the vapor-phase conversion of Rh(C2H5)2Cl and Zn(C2H5)2 into Rh(C2H5)3 and Zn(C2H5)Cl by exchange of ligands was studied in ωB97X-D3(BJ), where its first reactant's reacting Rh–Cl bond length equals 2.23 Å, its MBO(Rh–Cl) for the reacting bond in the first reactant equals 0.87, its Hirshfeld stockholder charge of the first reactant's rhodium atom equals 0.34 e, its Zn–C bond length (reacting bond, second reactant) equals 1.96 Å, its Zn–C Mayer bond order in the second reactant (reacting bond) equals 0.97 and its Hirshfeld charge of the zinc atom in the second reactant equals 0.48 e.